BaGaAl (P-6m2); r2SCAN meta-GGA; ρ 4.32 g/cm³; cohesive energy 3.26 eV per atom
cubic Na₆PdI₈ (Fm3̄m); r2SCAN meta-GGA; average volume per atom 34.9 Å³ per atom